Simulation summary

According to PBEsol, wurtzite Ga0.75Sc0.25N with In on 8.33% of the cation sites (stress-free, one quasi-random Ga32Sc12In4N48 cell, uniform polarization reversal through the layered hexagonal structure) (remark: the same calculation in r2SCAN+rVV10 missed its lab check; real films switch at far lower fields) has an ideal coercive field from the steepest point of the switching energy profile, forward of 22.8 MV/cm and a homogeneous-switching coercive field from the path's steepest slope, backward of 23.0 MV/cm.
According to r²SCAN, wurtzite Al0.75Sc0.25N with La on 2.08% of the cation sites (stress-free, one quasi-random Al35Sc12LaN48 cell, uniform polarization reversal through the layered hexagonal structure) (remark: the same calculation in r2SCAN+rVV10 missed its lab check; real films switch at far lower fields) has an ideal coercive field from the steepest point of the switching energy profile, forward of 20.2 MV/cm and a homogeneous-switching coercive field from the path's steepest slope, backward of 19.0 MV/cm.